Calculated properties

With MACE-MPA-0 (machine-learned potential), we obtain for a (100)-oriented GeMgV surface (P4/nmm, #129) (3.8 Å film) a surface formation energy of 1.3 J/m2.
With DFT-r2SCAN, we obtain for a (11-20)-oriented RbS4TlY2 surface (P-6m2, #187) (10.0 Å film) an ionization potential (IP) of 4.4 eV.
With DFT-HSE06, we obtain for a (110)-oriented BaSrTe2 surface (P4/mmm, #123) (10.2 Å film) a surface formation energy of 0.3 J/m2.
With DFT-r2SCAN, we obtain for the v_Fe^0 defect in B2CoFeLa (I-4m2, #119) (25-atom cell) a mean outward relaxation of the nearest neighbours around the defect of 0.076 Å and a largest displacement magnitude among host-lattice atoms of 0.097 Å.
With DFT-HSE06, we obtain for the Ga_Sb^0 defect (site 1 of 7) in Al2Ga5Sb7 (R3m, #160) (42-atom cell) a calculated max. energy gap near E_F of 0.368 eV and a calculated energy gap between occupied and unoccupied states of 0.000 eV.
With PET-OMat-S (machine-learned potential), we obtain for the La_Ba defect in Ba2In3MgPd4 (C222, #21) (1 in 6) a ΔE_sub of -0.2 eV.
With vdW-DF3-opt1, we obtain for AlNbO7Sc2 (Cm, #8) a calculated direct band gap of 4.393 eV.
With DFT-HSE06, we obtain for a (100)-oriented CaF3Rb surface (P4/mbm, #127) (12.5 Å film) a calculated band-gap energy of 7.5 eV. In the lab, bulk CaF3Rb (perovskite, Pm-3m) shows a band gap of 10.8 eV (impurity luminescence excitation spectrum).
Calculations on the Cd_Fe defect in Fe2MgO4 (P2/m, #10) (1 in 8) with DFT-PBEsol yield a ΔE_sub of 1.9 eV.
With DFT-r2SCAN, we obtain for the S_C defect in CGe2Si (R3m, #160) (14.3% S) a DOS within ~0.4 eV of E_F of 0.171 states/eV per atom.
Calculations on CuNiPdSn (F-43m, #216) with SCAN yield a DOS within ~0.4 eV of E_F of 0.496 states/eV per atom.
With optB88-vdW, we obtain for the Cr_Mn defect in F2MnS2Sr2 (P-4m2, #115) (1 in 4) a total spin magnetic moment of the cell of 1 μ_B and a largest atomic spin magnetic moment of 4.059 μ_B.
With DFT-r2SCAN, we obtain for the v_N^0 defect in anatase-type NOTa (30-atom cell) a mean outward relaxation of the nearest neighbours around the defect of 0.055 Å and a largest displacement magnitude among host-lattice atoms of 0.145 Å.
With DFT-r2SCAN, we obtain for CoFe4Si (P4/mmm, #123) a total magnetic moment per atom of 2.0 μB per atom.
Calculations on the (11-20) surface of LiLuTe2 (P-3m1) (8.4 Å film) with HSEsol yield a calculated direct band gap of 2.460 eV.
With AM05, we obtain for the Li_Ga defect in Ca2GaPt2 (P-1, #2) (1 in 6) a DOS within ~0.4 eV of E_F of 0.373 states/eV per atom.